r²SCAN run on B2 Fe2 Re1 W1 (#31) finished: mass density = 13.45 g/cm³, ΔE vs. competing phases = 41 meV/atom, cohesive energy (E_coh) = 6.45 eV per atom, density of states at the Fermi level = 0.51 per eV per atom